Calculated properties

crystal, symmetry, system, method, atomic volume [Å3/atom]
InGa5P2Sb4, "P3m1, #156", (0001) in-plane biaxial strain of -1.5%, DFT-PBEsol, 26
PdNi2Si4, "R-3m, #166", -, GFN1-xTB (tight binding), 15
CuBS2, "P21, #4", -, DFT-r2SCAN, 16
Ge2Bi2S2Te3, "R3m, #160", -, r2SCAN+rVV10, 28